First-principles data

r2SCAN molecular dynamics gives one impact of a neutral 5 eV F atom on F/Si(100) at a coverage of 13.5 atoms/nm² (starting from the clean p(2×2) buckled-dimer surface) (incident along the normal, aimed at a point 0.1 Å from the highest Si atom, on a line that passes 1.30 Å from F 0.8 Å above the top and 1.50 Å from F 0.6 Å above the top, slab at 0 K) (remark: the total energy wasn't well conserved; one trajectory, not a mean) an E<sub>kin</sub> of the remaining atoms at the final time step (260 fs) of 4.29 eV, an end-of-run PE gain (after 260 fs) of 0.32 eV and a final energy loss to the surrounding solid through damping after 260 fs of 0.55 eV.
r2SCAN molecular dynamics predicts that one impact of a neutral 50 eV Ar atom on non-crystalline SiO<sub>2</sub> with F, in reconstructed form (incident along the normal, on a line that passes 0.81 Å from F at the top and 1.47 Å from Si 1.3 Å below the top, slab at 0 K) (remark: the total energy wasn't well conserved; one trajectory, not a mean; a learned potential made the glass) has an E<sub>kin</sub> of the remaining atoms at the final time step (700 fs) of 6.00 eV, an end-of-run PE gain (after 700 fs) of 7.90 eV and a final energy loss to the surrounding solid through damping after 700 fs of 37.79 eV.
r2SCAN molecular dynamics predicts that one impact of a neutral 25 eV F atom on single MoS<sub>2</sub> sheet (incident along the normal, aimed at a point 0.1 Å from the highest Mo atom, on a line that passes 1.77 Å from S at the top and 1.80 Å from S at the top, slab at 0 K) (remark: one trajectory, not a mean) has an E<sub>kin</sub> of the remaining atoms at the final time step (688 fs) of 7.04 eV, an end-of-run PE gain (after 688 fs) of 7.04 eV and a final energy loss to the surrounding solid through damping after 688 fs of 3.57 eV.
r2SCAN molecular dynamics predicts that one impact of a neutral 25 eV H atom on bare Ru(0001) (incident along the normal, on a line that passes 0.77 Å from Ru at the top and 1.30 Å from Ru 2.0 Å below the top, slab at 0 K) (remark: one trajectory, not a mean; leaves out the loss to the electrons, which may be larger) has an E<sub>kin</sub> of the remaining atoms at the final time step (77 fs) of 0.51 eV, an end-of-run PE gain (after 77 fs) of 0.53 eV and a final energy loss to the surrounding solid through damping after 77 fs of 0.01 eV.
r2SCAN molecular dynamics predicts that one impact of a neutral 25 eV Ne atom on clean W(110) (incident along the normal, on a line that passes 0.87 Å from W at the top and 0.84 Å from W 2.1 Å below the top, slab at 0 K) (remark: one trajectory, not a mean) has an E<sub>kin</sub> of the remaining atoms at the final time step (252 fs) of 2.53 eV, an end-of-run PE gain (after 252 fs) of 2.69 eV and a final energy loss to the surrounding solid through damping after 252 fs of 0.92 eV.
r2SCAN molecular dynamics predicts that one impact of a neutral 25 eV Ar atom on (-111)-oriented hydroxylated monoclinic HfO<sub>2</sub> with 2.3 terminal and 2.3 bridging OH per nm², after 4.6 per nm² of its OH were swapped for F (incident along the normal, on a line that passes 1.81 Å from O 0.2 Å below the top and 0.91 Å from O 1.0 Å below the top, slab at 0 K) (remark: one trajectory, not a mean) has an E<sub>kin</sub> of the remaining atoms at the final time step (245 fs) of 8.66 eV, an end-of-run PE gain (after 245 fs) of 9.46 eV and a final energy loss to the surrounding solid through damping after 245 fs of 3.69 eV.
r2SCAN molecular dynamics predicts that one impact of a neutral 35 eV Ar atom on clean Cu(111) (incident along the normal, on a line that passes 0.71 Å from Cu at the top and 1.90 Å from Cu at the top, slab at 0 K) (remark: one trajectory, not a mean) has an E<sub>kin</sub> of the remaining atoms at the final time step (537 fs) of 5.46 eV, an end-of-run PE gain (after 537 fs) of 6.79 eV and a final energy loss to the surrounding solid through damping after 537 fs of 17.13 eV.